Computed values

r2SCAN+D3(BJ) predicts that ZrTiSn2Se8 in P3m1 has a cell parameter a of 3.753 angstrom and a lattice constant c of 24.65 angstrom. r2SCAN+D3(BJ) gives Bi substituting for S in β-GaS in P63/mmc (1 in 16) a cell parameter a of 3.590 angstrom, a lattice constant c of 15.99 angstrom, an average bond length at the dopant site (3 nearest neighbors) of 2.722 angstrom and a volumetric strain based on volume per atom of 3.754 %. r²SCAN predicts that Ca substituting for Na in NaBaAgSnSe4 in I-4 (1 in 4) has a cell parameter a of 7.495 angstrom, a lattice constant c of 8.400 angstrom, an average bond length at the dopant site (4 nearest neighbors) of 2.842 angstrom and a volumetric strain based on volume per atom of 0.928 %. PBEsol predicts that a (100) film of Tc₂P₃ (with a thickness of about 10 Å) has a cell parameter a of 3.069 angstrom, a b lattice parameter of 8.928 angstrom, an average distance from each atom to its closest neighbor of 2.347 angstrom and a thickness between the outermost atoms of 8.744 angstrom.